Calculated properties

According to PBEsol, for the best-conducting or the mean polarisation, Hf$_4$CN$_2$S$_2$ (space group P$\bar{3}$m1) (wavelength: 633, thickness: 10) has a lowest plasmon resonance energy (max-conductivity or avg. polarization) of 1.74 eV. According to r2SCAN+rVV10, for the best-conducting or the mean polarisation, Zn$_3$Ba$_2$I (space group R$\bar{3}$m) has a lowest plasmon resonance energy (max-conductivity or avg. polarization) of 10.21 eV. According to PBEsol, for the best-conducting or the mean polarisation, ScSn4 (space group Cmcm) (wavelength: 633, thickness: 10) has a lowest plasmon resonance energy (max-conductivity or avg. polarization) of 13.86 eV. According to r2SCAN, for the best-conducting or the mean polarisation, Ga$_5$NiLu (space group P4/mmm) has a lowest plasmon resonance energy (max-conductivity or avg. polarization) of 14.97 eV. According to r2SCAN, for the best-conducting or the mean polarisation, AlBe$_2$Ni$_2$ (space group I4/mmm) (remark: above a zero of ε1 at 2.31 eV that is too damped to count) has a lowest plasmon resonance energy (max-conductivity or avg. polarization) of 18.84 eV. At the r2SCAN, for the best-conducting or the mean polarisation level, SrPo$_6$Te$_2$ (space group P4/nmm) shows a lowest plasmon resonance energy (max-conductivity or avg. polarization) of 4.79 eV. At the PBEsol, for the best-conducting or the mean polarisation level, Zn$_2$Cu$_3$Ca (space group Cmmm) (wavelength: 800, thickness: 10) shows a lowest plasmon resonance energy (max-conductivity or avg. polarization) of 11.81 eV. At the r2SCAN+rVV10, for the best-conducting or the mean polarisation level, NbHfB$_3$ (space group Cmcm) shows a lowest plasmon resonance energy (max-conductivity or avg. polarization) of 22.65 eV. At the PBEsol, for the best-conducting or the mean polarisation level, Sc4Zr4Pt7Cu (space group P4/mmm) (wavelength: 633, thickness: 10) (remark: above a zero of ε1 at 2.62 eV that is too damped to count) shows a lowest plasmon resonance energy (max-conductivity or avg. polarization) of 12.76 eV. At the r2SCAN, for the best-conducting or the mean polarisation level, Cr$_2$CaB$_6$ (space group Immm) (remark: above a zero of ε1 at 1.27 eV that is too damped to count) shows a lowest plasmon resonance energy (max-conductivity or avg. polarization) of 20.96 eV. At the PBEsol, for the best-conducting or the mean polarisation level, OsO2Cl (space group P4/mmm) (wavelength: 633, thickness: 20) shows a lowest plasmon resonance energy (max-conductivity or avg. polarization) of 5.66 eV. At the r2SCAN+rVV10, for the best-conducting or the mean polarisation level, Al$_2$Ba (space group Fd$\bar{3}$m) shows a lowest plasmon resonance energy (max-conductivity or avg. polarization) of 11.14 eV. At the r2SCAN+rVV10, for the best-conducting or the mean polarisation level, KAc5Te6S6 (space group Pmm2) shows a lowest plasmon resonance energy (max-conductivity or avg. polarization) of 2.66 eV. At the r2SCAN, for the best-conducting or the mean polarisation level, AlGaNi (space group F$\bar{4}$3m) shows a lowest plasmon resonance energy (max-conductivity or avg. polarization) of 16.44 eV. According to r2SCAN, for the best-conducting or the mean polarisation, PdMo$_4$Nb$_5$ (space group P4/mmm) (wavelength: 633, thickness: 10) has a lowest plasmon resonance energy (max-conductivity or avg. polarization) of 11.19 eV. According to r2SCAN, for the best-conducting or the mean polarisation, Zn$_5$Li$_7$Ge$_3$ (space group P$\bar{4}$3m) has a lowest plasmon resonance energy (max-conductivity or avg. polarization) of 2.11 eV. At the r2SCAN, for the best-conducting or the mean polarisation level, NiLiSb (space group R$\bar{3}$m) shows a lowest plasmon resonance energy (max-conductivity or avg. polarization) of 15.10 eV. According to r2SCAN, for the best-conducting or the mean polarisation, ordered Ba$_{0.5}$Sr$_{0.5}$Tl$_3$ (space group P4/mmm) has a lowest plasmon resonance energy (max-conductivity or avg. polarization) of 9.75 eV. At the r2SCAN, for the best-conducting or the mean polarisation level, AlBe$_3$Cu$_4$ (space group Im$\bar{3}$m) shows a lowest plasmon resonance energy (max-conductivity or avg. polarization) of 2.56 eV. According to PBEsol, for the best-conducting or the mean polarisation, RhLi$_4$H$_4$ (space group I4/m) (wavelength: 633, thickness: 10) has a lowest plasmon resonance energy (max-conductivity or avg. polarization) of 2.60 eV. According to r2SCAN+rVV10, for the best-conducting or the mean polarisation, Pd$_2$Te$_4$Se$_3$ (space group R3) (remark: above a zero of ε1 at 5.95 eV that is too damped to count) has a lowest plasmon resonance energy (max-conductivity or avg. polarization) of 19.60 eV. At the r2SCAN, for the best-conducting or the mean polarisation level, PdBaGe (space group P2$_1$3) shows a lowest plasmon resonance energy (max-conductivity or avg. polarization) of 9.95 eV. At the r2SCAN, for the best-conducting or the mean polarisation level, Pt$_6$VSc (space group Fm$\bar{3}$m) shows a lowest plasmon resonance energy (max-conductivity or avg. polarization) of 11.59 eV. At the r2SCAN, for the best-conducting or the mean polarisation level, CsMg2Bi2 (space group I4/mmm) (wavelength: 1550, thickness: 10) shows a lowest plasmon resonance energy (max-conductivity or avg. polarization) of 3.80 eV. According to r2SCAN, for the best-conducting or the mean polarisation, VMo11 (space group Immm) (wavelength: 633, thickness: 10) has a lowest plasmon resonance energy (max-conductivity or avg. polarization) of 11.20 eV. At the r2SCAN+rVV10, for the best-conducting or the mean polarisation level, anti-CdI2-type Ti$_2$O (space group P$\bar{3}$m1) shows a lowest plasmon resonance energy (max-conductivity or avg. polarization) of 6.78 eV. At the PBEsol, for the best-conducting or the mean polarisation level, Ir$_2$PaYGe$_4$ (space group Immm) (wavelength: 633, thickness: 10) shows a lowest plasmon resonance energy (max-conductivity or avg. polarization) of 17.23 eV. At the r2SCAN+rVV10, for the best-conducting or the mean polarisation level, WOBrF (space group Immm) shows a lowest plasmon resonance energy (max-conductivity or avg. polarization) of 2.79 eV. At the r2SCAN+rVV10, for the best-conducting or the mean polarisation level, ordered Sr$_{0.5}$Ca$_{0.5}$CuSb$_2$ (space group P4mm) shows a lowest plasmon resonance energy (max-conductivity or avg. polarization) of 2.51 eV. At the r2SCAN+rVV10, for the best-conducting or the mean polarisation level, Bi$_2$BaLiBr (space group P4/nmm) shows a lowest plasmon resonance energy (max-conductivity or avg. polarization) of 10.76 eV. At the r2SCAN+rVV10, for the best-conducting or the mean polarisation level, NaSrSn (space group P63/mmc) shows a lowest plasmon resonance energy (max-conductivity or avg. polarization) of 9.86 eV. According to r2SCAN, for the best-conducting or the mean polarisation, InHgBa (space group Imm2) has a lowest plasmon resonance energy (max-conductivity or avg. polarization) of 7.57 eV.